Computed values

Cu2In (space group No. 227) / PBEsol+SOC / average DOS within approximately ±0.2 eV of the Fermi level: 0.240 states/eV per atom
RbSnAs (space group P3m1) / TASK / electron effective mass: 0.15 m_0
LiCuP2 (space group No. 12) / DFT (PBEsol) / softest optical mode frequency at q = 0 (negative if unstable): 83.68 1/cm
TiPd2Zn (space group No. 123) / optB86b-vdW / formation enthalpy: -0.55 eV/atom